First-principles data

trigonal Zn$_2$Cd$_6$SSe$_7$ (P3m1), neutral antisite Zn on the Cd sublattice ($\mathrm{Zn_{Cd}}$) (site 3 of 6), 48 atoms per supercell
functional: DFT-HSE06
mean outward shift of the defect site's first shell of neighbours: -0.150 Å
largest shift of a host atom: 0.181 Å

monoclinic Mo$_3$Ta$_5$ (C2/m), Ti replacing Ta ($\mathrm{Ti_{Ta}}$) (site 3 of 3), sublattice concentration 1/15
functional: DFT-HSE06
substitution energy: 0.30 eV

(101)-oriented tetragonal Ni$_3$Fe$_2$Mn$_5$ surface (P4/mmm), 11.2 Å slab
functional: DFT-PBEsol
mean distance to the nearest neighbour: 2.407 Å
distance between the film's outermost nuclei: 10.50 Å
shortest distance between two atoms: 2.287 Å

CrPd5Au6 (Immm), (001) surface, 6.0 Å film
functional: DFT-PBEsol
remark: not the ground state
surface energy: 1.54 J/m2